{"compound": "MnCo2B4", "space_group": "Immm", "method": "PBEsol+DMFT", "largest lasting magnetic moment of any d shell in the paramagnetic regime [μ_B]": 1.225, "instantaneous d-shell moment (maximum over sites) [μ_B]": 2.186, "effective mass enhancement": 2.880}